Calculations on interstitial oxygen in amorphous Ga2O3 (peroxide configuration when the defect charge is 0, one O coordinated to Ga at 1.86 and 2.16 Å, the other to Ga at 1.90 and 2.16 Å, Fermi energy at the conduction band edge, relative to ½O2) with HSE06 (remark: a learned potential made the glass; not checked against measurements, and a related check on crystals missed; a single hole may be bound too weakly; one site in one model) yield a formation energy at charge -1 of 0.21 eV.
With optB88-vdW//rev-vdW-DF2, we obtain for SiBr2CH3 adsorbed on Mo(110) (remark: the same calculation in rev-vdW-DF2 missed its lab check; some starts fell apart, so it may be short-lived) a formation energy (gas-phase reference states: CH4, SiH4, HBr, H2) of -2.37 eV.
With r2SCAN+rVV10//rev-vdW-DF2, we obtain for Ti(CH2)Cl3 adsorbed on the N/Ti-terminated TiN(100) surface (remark: the same calculation in rev-vdW-DF2 missed its lab check) a formation energy relative to Ti(s), CH4(g), HCl(g) and H2(g) of -6.30 eV.
Calculations on NiCl/Ni(111) with rev-vdW-DF2 (remark: this method missed its lab check) yield a formation energy w.r.t. Ni(s) + HCl(g) + H2(g) of -0.22 eV.
With HSE06 (relaxed in HSE06), we obtain for fluorine incorporated in place of oxygen in an amorphous oxide of In, Ga and Zn in the atomic ratio 1:3:2 (site: O, original coordination: 2 Ga (1.84, 1.85 Å) + 1 Zn (1.99 Å), Fermi level: CBM, reference states: ½F2 and ½O2) (remark: a learned potential made the glass; not checked against measurements; one site in one model) a formation energy at charge +1 of 0.09 eV.
Calculations on SiH3SiH/MoSi2(110) (tetragonal phase, Mo/Si-terminated) with RPBE//rev-vdW-DF2 (remark: the same calculation in rev-vdW-DF2 missed its lab check) yield a formation energy (reference species: SiH4(g), H2(g)) of -1.02 eV.
With RPBE//rev-vdW-DF2, we obtain for AlCpI adsorbed on Al/Co-terminated CoAl(110) (remark: the same calculation in rev-vdW-DF2 missed its lab check) a formation energy relative to Al(s), CH4(g), HI(g) and H2(g) of 4.06 eV.
With RPBE//rev-vdW-DF2, we obtain for CoCp adsorbed on Co/Si-terminated CoSi2(110) (remark: the same calculation in rev-vdW-DF2 missed its lab check) a formation energy w.r.t. Co(s) + CH4(g) + H2(g) of 5.79 eV.